Computed values

Formula & Space group & Theory & Mean density of states in a window of roughly ±0.2 eV centred on EF [states/eV per atom] & Spin polarization ratio near the Fermi energy [%] & Largest single-site spin moment (m_max) [μB] \\
\hline
NiPdCoFe3 & Amm2 & r2SCAN & 0.801 & -65.82 & 3.054 \\